## clean Mo(110), surface Mo atom (bonded to H and 10 Mo, and to C and Hf of the adsorbate; 0.1 Å above the adsorbate-free surface's top heavy atom; one of 2 alike) beside reacted HfCp2Me2 (split into C11H13Hf (on Mo) and CH3 (on Mo)), coverage 0.89 per nm²
RPBE ΔSCF on r2SCAN+rVV10 geometries results
remark: its lab check passed, but had no case like this; other products may be lower
core-level Mo 3d5/2 binding energy (from the Fermi level, calibrated to one measured line): 227.71 eV
core-level Mo 3d5/2 binding-energy shift (relative to the substrate's own line): -0.19 eV